Simulation summary

Crystal & Symmetry & System & Functional & Remark & Result \\
\hline
hexagonal Hf$_2$CoAl$_3$ & P6$_3$/mmc & - & HSE06 & doubtful & VRH shear modulus G 99.85 GPa; Young's modulus (Voigt–Reuss–Hill average) 236.2 GPa; elastic constant C$_{11}$ 258.6 GPa; elastic constant C$_{12}$ 59.21 GPa; elastic constant C$_{13}$ 56.14 GPa; elastic constant C$_{33}$ 257.7 GPa \\
tetragonal NpNi$_2$Si$_2$ & I4/mmm & - & OFR2 & not the ground state & volume per atom 14.6 A^3/atom \\
monoclinic NbMo$_2$S$_4$ & C2/m & - & MS-PBEl & - & volume per atom 16.7 A^3/atom \\
cubic TaRuCoGa & F$\bar{4}$3m & biaxially strained by -2% in the (111) plane & OFR2 & - & DOS near E$_F$ (about ±0.2 eV) 0.374 states/eV per atom; average electron speed at the Fermi level 3.228 10⁵ m/s; spin polarization ratio near the Fermi energy 97.90 %; maximum atom-resolved spin moment 0.899 Bohr magnetons; strain energy 16.11 meV atom⁻¹; average in-plane stress (tensile positive) -8.958 GPa \\
monoclinic Hf$_3$VMoC$_5$ & Cm & using the Ti$_3$VMoC$_5$ cell parameters & HSE06 & - & calculated band-gap energy 0.00 eV \\
tetragonal Sr$_3$SnHf$_2$O$_9$ & P4/mmm & under an applied pressure of 1.5 GPa & HSE06@PBE & - & calculated direct band gap 5.151 eV \\
tetragonal ZrAgSi$_2$ & P4/nmm & - & PET-OMat-S (machine-learned potential) & - & volume per atom 17.1 A^3/atom \\
triclinic C$_{14}$H$_4$S$_{12}$ & P$\bar{1}$ & uniaxially strained by +3% along [010] & M06-HF & doubtful: the cells may differ in a second way, such as a distortion that only some of them made, so their differences needn't come from the stated change & calculated direct band gap 7.138 eV \\